Simulation summary

- Mn4Ru3Al (Immm): PBEsol (remark: doubtful) net magnetic moment 1.01 μB/atom